Simulation summary

Within the study of a defect (r²SCAN+rVV10, against HSE06's band edges, with one trapped carrier's self-interaction removed), substitutional Cl on the S site (Cl_S) in Ag2TiS3 (P31m) is found to have a defect's formation energy in mid-gap, under the growth that favours it of 0.02 eV.
Within the study of a defect (r²SCAN, against HSE06's band edges), substitutional Zn on the Bi site (Zn_Bi) in BiNbO4 (P-1) is found to have a defect's formation energy in mid-gap, under the growth that favours it of 0.64 eV.
Cu at an interstitial site (Cu_i) in Mg2Al2O5 (C2/m) was studied in the study of a defect (r²SCAN, against HSE06's band edges), where its defect's formation energy in mid-gap, under the growth that favours it equals 4.53 eV and its mid-gap cost of interstitial Cu from its element equals 4.53 eV.
H at an interstitial site (H_i) in BaNb2O4 (P212121) was studied in the study of a defect (r²SCAN, against HSE06's band edges), where its defect's formation energy in mid-gap, under the growth that favours it equals 0.67 eV.
H at an interstitial site (H_i) in Se4S (C2) was studied in the study of a defect (r²SCAN+rVV10, against HSE06's band edges), where its defect's formation energy in mid-gap, under the growth that favours it equals 1.20 eV.
Interstitial H in Rb2TiO3 (Cmce) was studied in the study of a defect (r²SCAN, against HSE06's band edges), where its defect's formation energy in mid-gap, under the growth that favours it equals 0.84 eV.
Within the study of a defect (r²SCAN, against HSE06's band edges), H at an interstitial site (H_i) in hexagonal ZnTe (P63mc) is found to have a defect's formation energy in mid-gap, under the growth that favours it of 2.13 eV.
Substitutional Ge on the As site (Ge_As) in WAs2S2 (Pc) was studied in the study of a defect (r²SCAN+rVV10, against HSE06's band edges), where its defect's formation energy in mid-gap, under the growth that favours it equals 0.82 eV.